DFT results

| formula | symmetry | theory | result |
|---|---|---|---|
| Tl2ThAs2O6 | C2/m | r²SCAN+rVV10 | electron mass within layers 0.86 m_e; electron density of states mass 3.2 m_e; effective density of conduction states at 300 K 1.4e+20 per cm³; distance to the next conduction band 0.61 eV; hole mass 0.79 m_e; hole mass within layers 1.1 m_e |
| GeS4Sn | C2/m | r²SCAN+rVV10 | electron mass within layers 0.42 m_e; electron density of states mass 1.8 m_e; effective density of conduction states at 300 K 5.9e+19 per cm³; distance to the next conduction band 0.25 eV; hole mass 0.86 m_e; hole mass within layers 0.64 m_e |
| Nd(NH2SO3)3·2H2O | P-1 | r²SCAN+rVV10 | electron mass within layers 2.7 m_e; electron density of states mass 1.6 m_e; effective density of conduction states at 300 K 5e+19 per cm³; distance to the next conduction band 0.04 eV; hole mass 21 m_e; hole mass within layers 33 m_e |
| BiGaS3 | Ama2 | r²SCAN+rVV10 | electron mass within layers 0.41 m_e; electron density of states mass 0.38 m_e; effective density of conduction states at 300 K 5.8e+18 per cm³; distance to the next conduction band 0.24 eV; hole mass 1.3 m_e; hole mass within layers 1.1 m_e |
| Cl2Sn3Te2 | C2/m | r²SCAN+rVV10 | electron mass within layers 0.19 m_e; electron density of states mass 0.17 m_e; effective density of conduction states at 300 K 1.8e+18 per cm³; distance to the next conduction band 1.47 eV; hole mass 0.20 m_e; hole mass within layers 0.15 m_e |
| C12H8CdN10S2 | Aea2 | r²SCAN+rVV10 | electron mass within layers 1.8 m_e; electron density of states mass 3.3 m_e; effective density of conduction states at 300 K 1.5e+20 per cm³; distance to the next conduction band 0.15 eV; hole mass 13 m_e; hole mass within layers 8.9 m_e |
| AgBrS3 | P-1 | r²SCAN+rVV10 | electron mass within layers 0.64 m_e; electron density of states mass 1.6 m_e; effective density of conduction states at 300 K 5.1e+19 per cm³; distance to the next conduction band 1.31 eV; hole mass 1.6 m_e; hole mass within layers 1.1 m_e |
| FeSn2F6 | P-1 | r²SCAN+U+rVV10 | electron mass within layers 1.1 m_e; electron density of states mass 1.8 m_e; effective density of conduction states at 300 K 5.9e+19 per cm³; distance to the next conduction band of its spin 0.24 eV; hole density of states mass 25 m_e; effective density of valence states at 300 K 3.1e+21 per cm³ |